Calculated properties

formula; case; theory; remark; 0/-1 trap level above the ZnO valence band edge [eV]
Zn vacancy near the interface of amorphous Al2O3 on ZnO(11-20); 2.3 Å into the ZnO from interface 1; TASK; "one site in one model; one charge is only metastable; the same calculation in HSE06 missed its lab check"; -0.02